crystal; space group; system; theory; remark; substitution energy [eV]
Re3As7; Im-3m, no. 229; germanium substitutional on arsenic (GeAs) (next to 1 As and 3 Re), substitution level 1/28; PET-OMat-S (machine-learned potential); -; -0.03
HfTi5AlC3; R3m, no. 160; zirconium substitutional on hafnium (ZrHf), substitution level 1/4; r2SCAN; -; 0.01
CaYCuSTe2; Cmcm, no. 63; sodium substitutional on calcium (NaCa), substitution level 1/6; r2SCAN; -; 2.11
ordered Rb0.5Na0.5MgP; P4mm, no. 99; cesium substitutional on rubidium (CsRb), substitution level 1/8; SOGGA; doubtful: it includes the strain energy of another functional's geometry; 0.05